Simulation summary

Q: What does rev-vdW-DF2 give for CH3CC adsorbed on Al-terminated NiAl(100)?
A: The net charge of the adsorbed species by Bader analysis is -2.60 e, the adsorption-induced work function change at a coverage of one adsorbate per 1.0 nm² is 0.02 eV and the highest harmonic vibrational frequency of the adsorbate is 2987 cm-1.

Task: estimate the DFT-r2SCAN result for the fluorine-containing Σ = 3 (111)[1-10] symmetrical tilt (coherent twin) boundary in face-centred cubic Ir (Ir-site substitution, solute areal density 5.21 nm⁻²).
Answer: smallest distance between an fluorine atom and any iridium atom 2.50 Å, Bader charge qB of the F impurity -0.68 e and dilation normal to the GB plane relative to the clean GB -0.07 Å

Q: What does PBE0-D3(BJ) on r2SCAN+rVV10 geometries give for the reaction Si-O + CH3OH → Si-OCH3 + H-O of one molecule with one Si-O bond in Si32C16O48H32 supercell representing OSG (SiCOH) with one CH2 bridge per three oxygen bridges (breaking one 1.63 Å bond, chosen for its low saddle-point energy, between an attacked Si with 4 O ligands and a leaving O linking 2 Si at an angle of 134°) (remark: not checked against measurements; the glass is a bond-switching model)?
A: The energy of the molecular precursor state relative to the gas-phase molecule plus the empty glass is -0.49 eV.

Q: What does ωB97X-D3(BJ) give for the gas-phase ligand exchange Ni(dmap)2 + AlH3 → NiH(dmap) + AlH2(dmap) (dmap: 1-dimethylamino-2-propoxide)?
A: The ΔSr(T = 298 K, P = 1 bar) is 67.9 J/(mol K) and the ZPE contribution to the enthalpy of reaction is 2.6 kJ/mol.

Q: What does r2SCAN+rVV10 give for PH3 on the SrO-terminated, hydroxylated tetragonal SrTiO3(001) surface (3.3 nm⁻² OH bridging two Sr atoms, 3.3 nm⁻² lattice OH) (adsorbed as the whole molecule, 0.83 per square nanometre) (remark: the real surface's reconstruction is left out; the surface is metastable, as it has a lower form)?
A: The net charge of the adsorbed species by Bader partitioning is -0.02 e and the ΔE_vac on adsorption is 0.00 eV.

Task: estimate the RPBE on r2SCAN+rVV10 geometries result for a shorted metal-ferroelectric-metal structure of Pca2_1 Hf0.5Zr0.5O2(001) with N-terminated TiN(111) as top and bottom electrodes (8 cation planes thick, ordered alloy, rock-salt TiN strained to fit the film, abrupt single-domain model, polarization counted from cubic fluorite, with 1/2 H added for each outermost cation at its top interface) (remark: not checked against measurements; an electrode reconstructed).
Answer: change in mean electron barrier of both interfaces on polarization reversal (Pup − P_down) 0.10 eV and net energy change on reversing the polarization from down to up 0.38 J/m2

Q: What does rev-vdW-DF2 give for the band of the antisymmetric O-H stretch of hydrogen-bonded OH2 bonded to La (one mode per cell) at the reacting site before the step La-O-H* + HfCl4 → La-O-HfCl3* + HCl (earlier: LaCp3 binds at O-H and loses Cp as CpH, then H2O replaces the grafted group's Cp with OH, releasing CpH (twice)) on Q³ α-cristobalite SiO2(101) surface (4.9 SiOH nm⁻²) (supercell cross-section 1.6 nm²) (remark: not checked against measurements; other bonds also changed, which the equation doesn't show)?
A: The infrared intensity per cell for polarization perpendicular to the surface is 5.0 km/mol.

Task: estimate the DFT-HSE06 result for the silver–vacancy complex (Ag_Zn–V_Zn) in ZnO (charge +1, spin 1, about C1 symmetry, nucleus: O with 3 Zn at 2.02 to 2.03 Å, 3.65 Å from the atom with the most spin) (remark: the ground state is unsure).
Answer: smallest-magnitude principal value of the ¹⁷O hyperfine tensor 35.9 MHz, principal component of A(¹⁷O) with the second-largest magnitude 36.3 MHz, principal component of A(¹⁷O) with the largest absolute value -149 MHz and core-polarization contribution to the ¹⁷O isotropic hyperfine coupling constant 53.4 MHz

Q: What does B3LYP-D4/C-PCM give for the third transition state in the aqueous oxidation of the Ge-Ge bond of GeH(GeH3)(OH)-GeH3 (a cluster model of germanium) by H2O2 with HCl (3 further explicit waters, etchant at 1 mol/L, its parts already together, multistep oxidation; at this point: 2 Ge-O bonds form, Ge-Ge breaks, O-O breaks and H transfer)?
A: The internuclear distance of the scissile Ge–Ge bond to the leaving group is 2.532 Å, the imaginary frequency (absolute value) is 494 cm-1, the interatomic distance r(Ge-O) for the developing bond is 3.106 Å and the bond angle between the attacking and departing groups is 98 degrees.

Q: What does HSE06-D3(BJ)//r2SCAN+rVV10 give for the etch step *Ga + *AsH2 + HCl(g) → *Ga-Cl + AsH3(g) (HCl turning AsH2 into AsH3; once the site has reacted with 2 HCl) on pristine GaAs(110) (supercell cross-section 1.35 nm²) (remark: its k-points omit Γ, so the gap may be too wide)?
A: The E_LUMO − E_vac of the slab (after the step, any gaseous product desorbed) is -4.55 eV.

Task: estimate the r2SCAN+rVV10 result for the reaction Si-O + H2O → Si-OH + H-O of one molecule with one Si-O bond in a-TiSi2O6 (at one 1.66 Å bond chosen for a low-energy saddle point, where the Si under attack has 4 O neighbours and the leaving O has 1 Si and 1 Ti, its other bond lying at 142° to this one) (remark: barely checked against measurements; a learned potential made the glass; other bonds change too; probably about 0.2 eV too low, to judge by coupled cluster on molecules; the search is unsure in glasses with a metal).
Answer: energy barrier relative to the most stable pre-reaction complex at the bond 0.39 eV

Q: What does ωB97M-V//ωB97X-D3(BJ) give for the gas-phase silylation Hf(N(CH3)2)4 + SiH2Cl2 → Hf(N(CH3)2)3(SiHCl2) + HN(CH3)2 (remark: not checked against measurements)?
A: The enthalpy of reaction at 298 K is 63.3 kJ/mol, the Gibbs free energy of reaction at 100 °C and 1 bar is 63.8 kJ/mol, the Gibbs free energy of reaction at 200 °C and 1 bar is 63.8 kJ/mol, the Gibbs free energy of reaction at 300 °C and 1 bar is 63.8 kJ/mol and the Gibbs free energy of reaction at 400 °C and 1 bar is 63.8 kJ/mol.

Task: estimate the DFT-PBEsol result for the band of the C-C stretch of CH bonded to two C and Ru (mixed with the bend of CH bonded to two C and Ru; the 3rd highest in wavenumber of 3 such; 2 modes per cell) at the reacting site after the step Si-H* + Ru(EtCp)(dmpd) → Si-Ru(EtCp)* + Hdmpd (dmpd = 2,4-dimethylpentadienyl) on Si(100)-(2×1)-H phase with all dimers doubly occupied as H–Si–Si–H (supercell cross-section 1.2 nm²) (remark: not checked against measurements; the product may have lower forms; rough, from few k-points).
Answer: IR intensity per cell summed over both in-plane directions 20 km/mol

Q: What does LDA + Kubo-Greenwood on PBEsol geometries give for randomly distributed Ge_W substitutional defects in cubic W (space group Im-3m, No. 229) (c = 6.0/100 per lattice site, no phonons, direction-averaged) (remark: spin-orbit coupling, which is left out, would probably raise it)?
A: The ρ_res is 61.8 μΩ-cm and the ρ_res/c (c = defect concentration) is 10 μΩ cm per % of sites.

Task: estimate the PBEsol ΔSCF on r2SCAN+rVV10 geometries result for a C atom (in C8H19O3Ti; bonded to O and 3 C; one of 2 alike) of the adsorbed product of the step O-Ti(OtBu)3* + H2O → O-Ti(OH)(OtBu)2* + tBuOH (earlier: Ti(OtBu)4 binds at O-H and loses OtBu as tBuOH) on hydroxyl-covered anatase TiO2(001) with a terminal OH density of 4.7 × 10¹⁴ cm⁻² (adsorbed at an areal density of 0.78/nm²) (remark: its lab check passed, but had no case like this; the real surface's full reconstruction is left out; the product may have lower forms).
Answer: C 1s core ionization energy (relative to the vacuum level of the surface with no adsorbate, calibrated using one experimental peak) 291.97 eV

Task: estimate the r2SCAN with a full core hole result for an O atom (neighbours Ga at 1.86 Å (which has 4 O), Ga at 1.86 Å (4 O), Ga at 1.89 Å (4 O)) in a-GaZnO (Ga:Zn = 1:1) (undefected host, quenched structure no. 1, broadening width 1 eV, energies corrected to reproduce the experimental peak in ZnO) (remark: not checked against measurements; a learned potential made the glass).
Answer: O K-edge absorption intensity at the top of peak 1 of 3 (as a cross section) 1.17 Mb, σ_peak (O K-edge, 2nd of 3 peaks) 1.15 Mb and O K-edge XANES intensity at the top of peak 3 of 3 (as a cross section) 0.42 Mb